## an isolated pair of neutral Ni and Ag atoms, lowest electronic state found, relative to the separate atoms
scalar-relativistic ωB97M-V results
remark: not checked against measurements
interaction energy ΔE_int at 1.3 Å: 35.45 eV
interaction energy ΔE_int at 1.4 Å: 22.30 eV
interaction energy ΔE_int at 1.5 Å: 13.71 eV
interaction energy ΔE_int at 1.6 Å: 8.124 eV
interaction energy ΔE_int at 1.8 Å: 2.133 eV
interaction energy ΔE_int at 2 Å: -0.420 eV